Calculated properties

We ran DFT-r2SCAN on rhombohedral magnesium cadmium tin sulfide (MgCd$_2$Sn$_2$S$_5$) (R-3m, No. 166) and found that its Debye temperature (elastic) is 304.1 K.
We ran BEEF-vdW on trigonal W$_2$CrTe$_4$Se$_2$ (P3m1, No. 156) (in the ferromagnetic phase) and found that its total magnetic moment per atom is 0.23 μ_B/atom.